Computed values

compound; system; functional; remark; energy difference from the AbbA BcA-stacked bilayer [meV per unit cell]; interlayer gap Δz between the interfacial atomic planes [Å]
a parallel bilayer of MgBr2 on GaSe in AbbA AbC stacking; sites lettered from the bottom, anions in capitals, strained to a common lattice; rev-vdW-DF2; "not checked against measurements; sensitive to the choice of valence shells"; 55.56; 3.861